Computed values

Calculations on CsCuC2 (P4/mmm) (lattice parameters set to RbCuC2 values) with r2SCAN yield a theoretical energy gap of 1.5 eV.
Calculations on CdHe2TiF6 (Fm-3m) with LDA (VWN) (remark: doubtful) yield a hole effective mass (harmonic mean over directions) of 1.078 m₀.
With mBEEF, we obtain for W2AlC (P6_3/mmc) (-2.25% biaxial strain parallel to (10-10)) a theoretical energy gap of 0.0 eV.
With PET-OMAD-S (machine-learned potential), we obtain for TiPdAl (P6_3/mmc) (+2% biaxial strain parallel to (0001)) a strain energy of 11.04 meV/atom and a mean in-plane stress σ∥ (positive = tensile) of 5.715 GPa.
With PBEsol, we obtain for Cs2BaMgI2Br4 (I4/mmm) (remark: without LO-TO splitting) a maximum zone-center phonon frequency (no LO-TO splitting) of 241 cm^-1.
With MS1, we obtain for ordered Mg0.5Cd0.5S0.5Te0.5 (R3m) (+1% biaxial strain parallel to (0001)) a theoretical energy gap of 1.4 eV.
With r2SCAN, we obtain for ordered In0.4Ga0.4Al0.2N (Imm2) (remark: without LO-TO splitting) a maximum zone-center phonon frequency (no LO-TO splitting) of 714 cm^-1.
Calculations on In3GaAsBi3 (R3m) with HISS yield a theoretical energy gap of 0.0 eV.
Calculations on SnSi2CGe2 (Imm2) with PET-MAD-S 1.6 (machine-learned potential) (remark: without LO-TO splitting) yield a maximum zone-center phonon frequency (no LO-TO splitting) of 574 cm^-1.
With SevenNet-0 (machine-learned potential), we obtain for LiCd2GaTe4 (I-42m) a V/N of 34 A^3/atom.
With PET-MAD-S 1.6 (machine-learned potential), we obtain for Ra2LaMoO6 (Fm-3m) a bulk modulus B of 107 GPa.
Calculations on LaZnPO (R-3m) with HSE03 yield an electron effective mass m* of 0.28 m₀.
With optB88-vdW, we obtain for ordered Zn0.5Cd0.5S0.25Se0.5Te0.25 (Cm) (remark: doubtful) a hole effective mass (harmonic mean over directions) of 0.210 m₀.
Calculations on CdZn2Te3 (Cc) (-1.5% biaxial strain parallel to (001)) with PBEsol (remark: doubtful) yield a mean electronic dielectric constant ε∞ of 9.046 and a long-wavelength refractive index n∞ averaged over polarisation directions of 3.008.
With HSE06, we obtain for CsGeO6I (P312) a V/N of 17 A^3/atom.
Calculations on NbVMo2 (P4/mmm) with r²SCAN+rVV10 yield a V/N of 16 A^3/atom.
With LDA, we obtain for La2InSi2 (Immm) an E_f of -0.7 eV per atom.
Calculations on GaAl2P3 (P3m1) (-2.4% biaxial strain parallel to (0001)) with DD-RSH-CAM yield a theoretical energy gap of 2.1 eV.
With r2SCAN, we obtain for TaNbP2 (Pmm2) (-1.5% biaxial strain in the (010) plane) a DOS near EF (about ±0.2 eV) of 0.097 states/eV per atom, a strain energy of 7.781 meV/atom and a mean in-plane stress σ∥ (positive = tensile) of -5.294 GPa.
With HSE06, we obtain for Cu2TlAlSe2S2 (P1) an E_f of -0.6 eV per atom.
Calculations on ordered AlP0.5Sb0.5 (Cm) with SCAN+rVV10 yield an E_f of -0.4 eV per atom.
With r²SCAN+SOC, we obtain for MgZr3Pt2AuAl2 (Amm2) a theoretical energy gap of 0.0 eV.
Calculations on Y2IrSi2 (P4/mbm) with HSE06 yield an E_f of -1.1 eV per atom.
With PBEsol, we obtain for Na4BaAs2 (R-3m) (remark: doubtful) a mean electronic dielectric constant ε∞ of 10.01 and a long-wavelength refractive index n∞ averaged over polarisation directions of 3.164.